Calculated properties

PBEsol on HSE06 geometries predicts that an O vacancy with added S (charge 0; 1.5 Å into the amorphous InGaZnO4 from the interface; nearest its centre are S at 0.0 Å, In at 2.5 Å and In at 2.5 Å) in a stack of all-amorphous SiO2-on-InGaZnO4 stack (remark: atoms' shifts narrowly missed their lab check; one small model of the interface) has an average initial-state O 1s BE shift due to the defect for 2 atoms 3.5 Å from its center of 0.01 eV and a Ga 2p ΔBE due to the defect (initial state, single atom, r = 3.6 Å from the defect centre) of -0.08 eV. optB88-vdW//rev-vdW-DF2 gives the reaction Zr(cyclo[C(CH2)CHCHCHCH])(MeCp)* → Zr(MeCp)* + cyclo[C(CH2)CHCHCHCH]* on Si-terminated ZrSi2(021) (axes c < a < b) (remark: the same calculation in rev-vdW-DF2 missed its lab check; a lower path, on which other bonds change too, may exist; only an estimate, as no saddle converged) an activation barrier relative to the adsorbed reactant of 1.54 eV. r²SCAN+rVV10 gives the band of the Hf-O stretch of OH bonded to Hf (mixed with the bend of OH bonded to Hf; one mode per cell) at the reacting site after the step Hf-O-H* + SiMe3(NMe2) → Hf-O-SiMe3* + HNMe2 (earlier: HfCl4 binds at O-H and loses Cl as HCl, then H2O replaces the grafted group's Cl with OH, releasing HCl (three times)) on α-cristobalite SiO2(101) surface with 4.9 single silanol groups per nm² (1.6 nm² cell) (remark: such values missed their lab check in r2SCAN+rVV10; the product may have lower forms) a harmonic vibrational wavenumber ν̃ of 623 1/cm. r²SCAN ΔSCF predicts that B on Be's site next to F on O's site in wurtzite BeO (P63mc) (charge -2, atom: F with 3 Be at 1.54 to 1.73 Å, part of the defect) (remark: such values missed their lab check, which had only other elements) has a F 1s XPS chemical shift vs. F on the O site (q = +1) of -3.43 eV, an initial-state component of the F 1s XPS chemical shift, referenced to fluorine substituting for oxygen in the +1 charge state of -3.48 eV and a final-state contribution to the F 1s core-level shift relative to F on the O site in charge state +1 of 0.05 eV. HSE06-D3(BJ) on r²SCAN+rVV10 geometries predicts that a parallel-stacked CdCl2 (top)/GaSe (bottom) bilayer in the AbbA CaB configuration (sites lettered from the bottom, anions in capitals, strained to a common lattice) (remark: not checked against measurements) has a potential step (top vacuum minus bottom vacuum) of 58.2 mV. ωB97M-V//ωB97X-D3(BJ) gives the gas-phase dissociation MoO2H(iPr-amd) → Mo(O)H(iPr-amd) + O (iPr-amd: N,N'-diisopropylacetamidinato) (remark: not checked against measurements; a ground state's spin is unsure) a bond dissociation energy at 0 K of 6.10 eV. HSE06 predicts that a pair made of a chlorine atom occupying an oxygen lattice site and interstitial oxygen in alpha-Al2O3 (charge 0, spin 1/2, about C1 symmetry, nucleus: O with 3 Al at 1.84 to 1.95 Å and 1 O at 1.86 Å, part of the defect and with the most spin) (remark: this charge is never the stable one) has an integrated p spin density inside the atomic PAW sphere of 0.426 electrons. LAK on r²SCAN geometries predicts that GaP (F-43m) with Sn on 1.56% of the Ga sites (3.9×10²⁰ cm⁻³) (periodic array of neutral dopants, at the undoped r2SCAN lattice, no spin-orbit coupling) (remark: not checked against measurements) has a band velocity at E_F normalised to the undoped value after correction for band folding by the dopant array of 0.95, an unfolded-band spectral weight at k_F of 87 %, a projection of the band onto Sn atoms at the Fermi surface of 7.4 % and a projected weight of the undoped band on the atom to be replaced, at the Fermi surface of 1.0 %. HSE06 on r²SCAN geometries predicts that a Zn atom (bonded to 4 O; 2.97 Å from the defect) at interstitial H (charge -1; as a hydroxyl; nearest metals Zn at 2.3 Å, Zn at 2.4 Å, Zn at 2.5 Å, In at 2.5 Å and Zn at 2.8 Å) in amorphous In-Ga-Zn oxide (In:Ga:Zn = 5:1:6) (remark: such values missed their lab check; a learned potential made the glass; it may ionize in a larger cell; metals trap two of the electrons, and in HSE06 such forms are almost never as stable as charge +1) has a nuclear quadrupole coupling constant C_Q of ⁶⁷Zn of 20.3 MHz. r2SCAN predicts that a Ga atom (bonded to 5 O; 3.25 Å from the defect) at an O vacancy holding two H (charge +2; as one H on metal and a hydroxyl; the missing O was bonded to 3 Ga; nearest metals Ga at 1.8 Å, Ga at 2.0 Å, Ga at 2.2 Å, Ga at 3.1 Å and Zn at 3.6 Å) in amorphous gallium zinc oxide with an atomic Ga:Zn ratio of 5:1 (remark: not checked against measurements; a learned potential made the glass; without the cell's charged background, about 0.2 eV higher per unit of positive charge; with the core hole its sign may differ) has a ΔE_B(Ga 1s, initial state) with respect to the pristine-film Ga average of 0.01 eV and an initial-state gallium 1s core-electron binding energy minus that of the same atom without the defect of 0.17 eV. LAK on r²SCAN geometries gives an O atom (bonded to 3 In and 1 Zn at 1.91 to 2.26 Å) in amorphous indium zinc oxide with an atomic In:Zn ratio of 5:1 (defect-free, quenched sample 6) (remark: such values missed their lab check; a learned potential made the glass) a ¹⁷O C_Q of -1.83 MHz. TASK predicts that V_As near the interface of coherently strained In0.5Ga0.5As on InP(001) (3.7 Å into the In0.5Ga0.5As from interface 1, at a site bonded to 2 Ga + 2 In) (remark: one site in one model; one charge is only metastable; not converged with the cell's size; the same calculation in HSE06 missed its lab check) has an ε(-1/-2) − E_VBM, In0.5Ga0.5As of 1.13 eV.